1. the first intermediate in the aqueous cleavage of the B-O bond of B(OH)2-OSi(OH)3 (a cluster model of borosilicate glass) by H2O2 (keeping its O-O bond), 3 further explicit waters, etchant at 1 mol/L, associative path; at this point: adduct: ωB97M-V/SMD//B3LYP-D4 B–O(leaving group) Wiberg bond index 0.79, intrinsic atomic orbital (IAO) charge on the B center 0.88 e, IAO charge q(O) of the leaving atom -0.90 e
2. the fourth transition state in the aqueous cleavage of the B-O bond of B(OH)2-OB(OH)2 (a cluster model of B2O3) by water, 3 further explicit waters, in pure water, associative path; at this point: B-O breaks: ωB97M-V/SMD//B3LYP-D4 B–O(leaving group) Wiberg bond index 0.40, intrinsic atomic orbital (IAO) charge on the B center 0.93 e, IAO charge q(O) of the leaving atom -0.67 e